Calculated properties

- c-Si, substitutional cadmium (Cd_Si), charge -1, spin 1/2, about Cs symmetry, nucleus: Si with 4 Si at 2.35 to 2.36 Å, 6.07 Å from the atom with the most spin, mean of 2 alike: r2SCAN on HSE06 geometries (remark: sensitive to the k-mesh; the isotropic part lacks core polarization) ²⁹Si isotropic hyperfine coupling constant -12.2 MHz, anisotropic HF interaction constant b for ²⁹Si (defined by A∥ = a + 2b) -3.49 MHz